First-principles data

Formula, Symmetry, Case, Functional, Average C–N bond length over 3 bonds to the defect C [Å]
beta-Si3N4, P63/m, "C on Si's site, charge +1, Cs symmetry", HSE06 at r2SCAN's lattice, 1.393